Simulation summary

## Si1 Y2 (Cmcm, orthorhombic)
DFT-r2SCAN results
mean atoms-in-molecules (AIM) basin volume for Y: 21.0 Å³
mean atoms-in-molecules (AIM) basin volume for Si: 36.4 Å³

## Cu1 F6 Zn2 (P4₂/mnm, tetragonal)
r2SCAN+U results
mean atoms-in-molecules (AIM) basin volume for Cu: 8.8 Å³
mean atoms-in-molecules (AIM) basin volume for Zn: 8.6 Å³
mean atoms-in-molecules (AIM) basin volume for F: 12.7 Å³

## Pd1 Rh1 Sr6 (Amm2, orthorhombic)
r2SCAN+rVV10 results
mean atoms-in-molecules (AIM) basin volume for Sr: 32.7 Å³
mean atoms-in-molecules (AIM) basin volume for Rh: 53.0 Å³
mean atoms-in-molecules (AIM) basin volume for Pd: 51.6 Å³

## Ag5 Au1 Pd12 (C2/m, monoclinic)
DFT-r2SCAN results
mean atoms-in-molecules (AIM) basin volume for Pd: 15.7 Å³
mean atoms-in-molecules (AIM) basin volume for Ag: 15.1 Å³
mean atoms-in-molecules (AIM) basin volume for Au: 17.5 Å³